Simulation summary

According to harmonic transition-state theory on optB88-vdW//rev-vdW-DF2, the reaction Rh(Me-amd)(CO)2* → Rh(Me-amd)(CO)* + CO* on Rh(111) precovered with 10.2 Si per nm² (1.57 nm² cell, Me-amd: N,N'-dimethylacetamidinate) (remark: the same calculation in rev-vdW-DF2 missed its lab check on clean surfaces' barriers; the barrier may be too high, as the path starts above the reactants' lowest state; may be too fast, as any rise to the separated fragments isn't counted) has a log10 of the reaction probability per gas-surface collision at 300 °C of 0.0.
At the LAK on r2SCAN geometries level, an O atom (bonded to 3 In and 1 Zn at 1.96 to 2.23 Å) in amorphous InGaZnO_x (In/Ga/Zn molar ratio 2/1/1) (undefected host, quenched structure no. 8) (remark: such values missed their lab check; a learned potential made the glass) shows a ¹⁷O C_Q of -2.21 MHz.
According to r2SCAN molecular dynamics, the recoil ejection of Hf from the surface of HfO<sub>2</sub>(-111) (monoclinic phase), bare surface modified by O → S exchange at 0.8 nm⁻² (Hf launched straight out along the surface normal, 5×Hf-O + 1×Hf-S bonds, 1.13 Å under the highest atom, A = 1.31 nm², T = 0 K) (remark: not checked against measurements; it passes close to another atom; from the kinematics of one elastic head-on hit from behind, so not a sputtering threshold) has a minimum He ion energy needed to transfer the threshold recoil energy of 202 eV, a minimum Ne ion energy needed to transfer the threshold recoil energy of 47.4 eV, a minimum Ar ion energy needed to transfer the threshold recoil energy of 29.0 eV, a minimum Kr ion energy needed to transfer the threshold recoil energy of 19.9 eV, a minimum Xe ion energy needed to transfer the threshold recoil energy of 17.7 eV and an electron energy at which the maximum energy transfer T<sub>max</sub> equals the threshold recoil energy of 793 keV.
According to GGA-PBEsol, a 2-atom Ru cluster on bare C54-TiSi<sub>2</sub>(001) (minimum-energy geometry found, adsorbate–surface reaction allowed) (remark: the same calculation in r2SCAN+rVV10 missed its lab check; it reacts with the surface, and a lower structure may well be missing; the thin slab distorts; the surface is metastable, as it has a lower form) has an energy per metal atom referenced to the bulk phase of the metal of -1.13 eV and an E<sub>b</sub> = (E<sub>slab</sub> + n E<sub>atom</sub> − E<sub>cluster</sub>/slab)/n of 8.90 eV.
According to r²SCAN, vacancy-mediated migration of Mg in Ta<sub>2</sub>N (tantalum nitride) in P-31m (on the Ta sublattice, in a pair with one Ta vacancy) (remark: this method missed its lab check) has an activation energy of diffusion at a fixed vacancy concentration of 3.81 eV.
According to LAK on r2SCAN geometries, an O atom (neighbours Ga at 1.84 Å (which has 3 O), Ga at 1.84 Å (4 O), Ga at 1.92 Å (5 O); 3.07 Å from the defect) at an O vacancy (charge +1; the missing O was bonded to 2 Ga and 1 Zn; nearest metals Ga at 1.6 Å, Ga at 2.0 Å, Zn at 2.4 Å, Zn at 3.1 Å and Zn at 3.2 Å) in amorphous Ga-Zn oxide (Ga:Zn = 1:1) (remark: not checked against measurements; a learned potential made the glass; this form is never the stable one in HSE06) has a ¹⁷O Fermi contact term of -49.2 MHz, a ¹⁷O HFC tensor principal value of least magnitude of -37.3 MHz, a ¹⁷O HFC tensor principal value of intermediate magnitude of -37.8 MHz and a ¹⁷O hyperfine coupling A<sub>zz</sub> (largest-magnitude principal value) of -72.5 MHz.
According to r2SCAN ΔSCF on r2SCAN+rVV10 geometries, a C atom (in C5H7O2; bonded to 3 H and C; 1.5 Å above the adsorbate-free surface's top heavy atom) of reacted acetylacetone (enol) (split into C5H7O2 (on Ga) and H (on O)) on OH-terminated β-Ga<sub>2</sub>O<sub>3</sub>(010) with 5.8 terminal and 5.8 bridging hydroxyls per nm² (0.73 nm⁻² coverage) (remark: not checked against measurements; other products may be lower) has a C 1s CLS (zero at C attached to 3 H and C in gas-phase acacH, with a heavy-atom bond length of 1.50 Å) of -0.97 eV, an initial-state part of the C 1s shift (relative to C bonded to 3 H and C in gaseous Hacac, 1.50 Å from its heavy neighbour) of 0.17 eV and a final-state (screening) part of the C 1s shift (relative to C bonded to 3 H and C in gaseous Hacac, 1.50 Å from its heavy neighbour) of -1.14 eV.
At the rev-vdW-DF2 level, the reaction chd* → cyclo[CH2CHCHCHCHCH]* + H* on Ru(0001) precovered with 1.9 chd per nm² (1.59 nm² cell, chd: 1,3-cyclohexadiene) shows a d(C–H) at the transition state for the bond being cleaved of 1.36 Å, a magnitude of the imaginary vibrational wavenumber at the saddle point, slab kept rigid of 463 1/cm, a transition-state net Bader charge of the adsorbate of -0.46 e and a ZPE difference between transition state and initial state of -0.12 eV.
According to LAK with a full core hole on r2SCAN geometries, an O atom (neighbours Zn at 1.95 Å (which has 4 O), Ga at 1.96 Å (5 O), Zn at 1.97 Å (4 O), Zn at 2.07 Å (4 O)) in amorphous InGaZnO_x (In/Ga/Zn molar ratio 3/1/2) (quenched sample no. 7, free of defects, convolved with a 1 eV broadening function, energies calibrated on the observed peak of ZnO) (remark: such values missed their lab check; a learned potential made the glass) has an O K-edge XANES onset energy at σ = 0.25 Mb of 532.44 eV, a spectral centroid E<sub>c</sub> of the oxygen K-edge absorption in the range 528 to 548 eV of 538.68 eV, an O K-edge XAS peak position (1st of 4 peaks) of 534.3 eV, an energy of the 2nd of 4 peaks in the O K-edge XANES of 537.9 eV, an energy of the 3rd of 4 peaks in the O K-edge XAS spectrum of 542.8 eV and a position of the 4th of 4 absorption peaks at the O K edge of 546.8 eV.
According to r2SCAN with semicore states, a Ga atom (bonded to 4 O at 1.82 to 1.89 Å) in amorphous In-Ga oxide (In:Ga = 1:5) (defect-free, quenched sample 5) (remark: such values missed their lab check; a learned potential made the glass) has a nuclear quadrupole coupling constant C_Q of ⁷¹Ga of -19.9 MHz.
According to r2SCAN+rVV10, a 2-atom Rh cluster on Mo(110), with half a layer of O in threefold hollows (2×1) (lowest form found, including any reaction with the surface) (remark: may include a change of the surface itself; it reacts with the surface, and a lower structure may well be missing) has a Q<sub>Bader</sub> of the cluster of -0.81 e.
At the GGA-PBEsol level, As migration by the interstitial mechanism in α-quartz GeO2 in P3121 (path: the lowest for long-range travel, charge -1) (remark: not checked against measurements) shows an E<sub>mig</sub> of 1.46 eV.